SrRuRhSi2 (100) surface in #119, 6.2 Å thick film; PET-MAD-S 1.6 (machine-learned potential); surface energy 1.83 J/m²
La3Au4Sn2 (010) surface in #12, 7.0 Å thick film; DFT (r2SCAN); surface energy 1.13 J/m²